- H2O2 adsorbed on H-terminated Si(111), with one H on each top Si atom, coverage 0.87 per nm², reacted: split into 2 × OH (on Si), 1 O-O bond opened: ωB97M-V//r2SCAN+rVV10 (remark: not checked against measurements; other products may be lower) reactive adsorption energy from the gas (negative if exothermic) -4.40 eV
- F2 adsorbed on dried amorphous SiO2, with strained, exposed Si and 1.4 free OH per nm², coverage 0.69 per nm², reacted: split into 2 × F (on Si), 1 F-F bond opened: rev-vdW-DF2//r2SCAN+rVV10 (remark: the same calculation in r2SCAN+rVV10 missed its lab check; one small patch, and a learned potential made the glass; the surface is metastable, as it has a lower form; other products may be lower) reactive adsorption energy from the gas (negative if exothermic) -5.85 eV